With r2SCAN+rVV10, we obtain for monoclinic Sr(OH)Cl·H₂O (Cm, #8) a magnetic moment per atom of 0.00 Bohr magnetons per atom. Calculations on rhombohedral ZnLi₄N₂ (R3̄m, #166) with DFT-HSE06 yield a formation energy per atom of -0.39 eV/atom.